Zr3NiAu2Al3 (P-62m) / r2SCAN / interband part of Im ε(ω) at a photon energy of 0.5 eV 39 / interband part of Im ε(ω) at a photon energy of 0.75 eV 55 / interband part of Im ε(ω) at a photon energy of 1 eV 51 / interband part of Im ε(ω) at a photon energy of 1.25 eV 33 / interband part of Im ε(ω) at a photon energy of 1.5 eV 24 / interband part of Im ε(ω) at a photon energy of 2 eV 24
TiIr₆Zn₅ (No. 65) / r2SCAN / Ti-3d N(EF) per eV per Ti atom 0.30 / Ir-5d N(EF) per eV per Ir atom 0.47 / Zn-3d N(EF) per eV per Zn atom 0.027
Cu4(PO4)3 (P-1) / r2SCAN / electron effective mass along a direction 15° from [11̄0] 13 m₀ / electron effective mass along a direction 5° from [111̄] 23 m₀
La₂RhGa₁₂ (No. 125) / r2SCAN / average net Bader charge per La atom 1.42 e / average net Bader charge per Rh atom -1.07 e / average net Bader charge per Ga atom -0.15 e
Ca₂Ni₂Sn (No. 71) / r2SCAN / bandwidth of hyperbolic dispersion 0.00 eV / average interband dielectric loss factor ε″ over the 800–2500 nm band 27
Ni₂Rh₆Pt (No. 12) / r2SCAN / Ni 3d PDOS per atom integrated over occupied states 8.7 / centre of gravity of the occupied Ni 3d states with respect to the Fermi energy -2.14 eV / Rh 4d PDOS per atom integrated over occupied states 8.2 / centre of gravity of the occupied Rh 4d states with respect to the Fermi energy -3.05 eV / Pt 5d PDOS per atom integrated over occupied states 8.9 / centre of gravity of the occupied Pt 5d states with respect to the Fermi energy -3.88 eV
β-lithium metatitanate (No. 15) / r2SCAN / conduction-band effective mass 2.30 m₀
C₁₂H₇NO₃ (No. 2) / r2SCAN+rVV10 / energy above the hull (EAH) 370 meV atom⁻¹ / cohesive energy (E_coh) 5.40 eV per atom / ρ_calc 1.62 g cm⁻³